Computed values

| compound | symmetry | case | method | remark | result |
|---|---|---|---|---|---|
| S2 Si1 | P42/nmc, no. 137 | 2D slab, N = 4 layers | RPBE+D3 | doubtful | hole mass (harmonic mean over directions) 0.648 m_e |
| (0001) α-Ga2O3 surface | - | 6.7 Å thick | RPBE+D3 | - | ionization potential 7.19 eV |
| ZnSnO3 | C2/m | (100) surface, 12.6 Å film | PBE+D3 | - | surface energy 0.97 J/m² |
| Ni1 Pd1 Si1 | P31m, no. 157 | neutral silicon on the nickel site, 27-atom cell, chemical potentials of the pure elements | DFT-r2SCAN | doubtful: it includes the strain energy of another functional's geometry | formation energy 2.84 eV |
| Si2 W1 | - | (001) thin film, ~12 Å thick, outermost Si replaced by As | DFT-PBEsol | - | density of states within about 0.2 eV of the Fermi level 0.669 states/eV per atom |
| (100) ordered Ga0.6Al0.4P0.2Sb0.8 surface | Imm2, no. 44 | 8.5 Å thick | DFT-PBEsol | - | ionization potential 4.66 eV |
| ordered Mg0.75Zn0.25S | Cmmm, no. 65 | - | DFT-PBEsol | - | calculated band gap 1.19 eV |
| C1 Ge2 Si4 | Cm, no. 8 | - | DFT (LDA) | - | lattice constant a 12.13 Å; lattice constant b 3.632 Å; lattice constant c 10.91 Å |